DFT results

ωB97M-V/SMD//B3LYP-D4 run on first transition state in the aqueous cleavage of the Al-O bond of [Al(OH)3-OSi(OH)3]⁻ (a cluster model of a silicate of Al) by HF2⁻, 3 further explicit waters, etchant at 1 mol/L, a path on which the metal first binds the new group; at this point: Al-F forms and H transfer (remark: continuum solvation is poor at so high a charge) finished: Al-O WBO (bond to leaving group) = 0.54, intrinsic atomic orbital (IAO) charge on the Al center = 1.45 e, leaving O atom charge (IAO) = -1.07 e, Wiberg bond order of the Al–F bond being formed = 0.22